First-principles data

Crystal & Case & Functional & Remark & Result \\
\hline
an isolated pair of neutral Co and Mo atoms & lowest electronic state found, spin-unrestricted & scalar-relativistic r²SCAN & - & ⟨S²⟩ at 1.2 Å 3.77; ⟨S²⟩ at 1.3 Å 3.76; ⟨S²⟩ at 1.4 Å 3.77; ⟨S²⟩ at 1.5 Å 3.77; ⟨S²⟩ at 1.6 Å 3.77; ⟨S²⟩ at 1.8 Å 3.86 \\
gas-phase reaction Si(vinyl)(OMe)3 → SiH(OMe)3 + C2H2 & - & ωB97M(2)//PBE0-D3(BJ) & not checked against measurements & reaction enthalpy ΔH$_r$ at T = 298 K 182.9 kJ/mol \\
process e⁻ + Ru(CO)$_4$(NH$_3$) → Ru(CO)$_4$⁻ + NH$_3$ (DEA, gas phase) & - & ωB97M-V//ωB97X-D3(BJ) & not checked against measurements & minimum energy thermochemically required for the reaction at 0 K -0.81 eV \\
wurtzite Al$_{0.67}$Sc$_{0.33}$N doped with 8.33% Y on the cation sites & (0001) growth plane, -1% biaxial strain, one quasi-random Al$_{28}$Sc$_{16}$Y$_4$N$_{48}$ simulation cell, free of domain walls & LDA & the same calculation in r2SCAN+rVV10 missed its lab check & out-of-plane d$_{33}$,f of a substrate-clamped film 12.96 pm/V \\